First-principles data

Formula & Symmetry & Method & Result \\
\hline
C₂₆H₁₇F₂NO₄ & P-1 & DD-r2SCANH & theoretical energy gap 5.18 eV \\
GaAlN₂ & P-3m1 & HSE06+D3 & unit cell dimension a 3.285 Å; c 8.875 Å; density 4.994 g/cm^3; average nearest-neighbor distance ⟨dNN⟩ 1.897 Å \\